crystal	symmetry	functional	result
Ba<sub>3</sub>Sn<sub>2</sub>Bi<sub>2</sub>	C2/m	r2SCAN+rVV10	unscreened intraband plasma energy 1.79 eV; lowest bare plasma energy over all polarisations 1.20 eV; lowest plasmon frequency 10.54 eV; opaque-surface solar absorptance α<sub>sol</sub> 55 %; VLT (10 nm film) 36 %; hyperbolic bandwidth 0.00 eV
La4Rh2I	R-3m	r2SCAN+rVV10	400–700 nm absorption cross section per volume of a sphere in water in the small-particle limit 17 μm²/μm³; 700–1350 nm absorption cross section per volume of a sphere in water in the small-particle limit 7.7 μm²/μm³
Ba<sub>4</sub>IrPt	C2/c	r2SCAN+rVV10	mean atomic volume 42.0 Å3/atom
IrPdBi<sub>6</sub>	R-3	r2SCAN+rVV10	imaginary part of the interband dielectric function at 3 eV 13; imaginary part of the interband dielectric function at 5 eV 5.2
K<sub>4</sub>Ni<sub>3</sub>O<sub>6</sub>	P1	r2SCAN+U	45 component of the elastic stiffness tensor in Voigt notation -2.6 GPa; 46 component of the elastic stiffness tensor in Voigt notation -0.6 GPa; 56 component of the elastic stiffness tensor in Voigt notation 0.8 GPa
Ba<sub>8</sub>IrPt<sub>2</sub>In	P2/m	DFT (r2SCAN)	Ba 5p electron count per atom (filled states) 6.0; centroid of the occupied Ba 5p PDOS (E<sub>F</sub> = 0) -14.15 eV; Ir 5d electron count per atom (filled states) 8.9; centroid of the occupied Ir 5d PDOS (E<sub>F</sub> = 0) -1.75 eV; Pt 5d electron count per atom (filled states) 9.6; centroid of the occupied Pt 5d PDOS (E<sub>F</sub> = 0) -2.83 eV
Ta<sub>8</sub>Al<sub>7</sub>	P4<sub>2</sub>/mnm	DFT (r2SCAN)	450 nm reflectance 55 %; 550 nm reflectance 56 %; 633 nm reflectance 57 %; 650 nm reflectance 57 %
BaMg<sub>10</sub>Al<sub>2</sub>	Fmmm	DFT (r2SCAN)	CIELAB lightness L* 91; CIELAB a* (+ red, − green) 0.00; colour coordinate b* 0.00; C*<sub>ab</sub> 0.00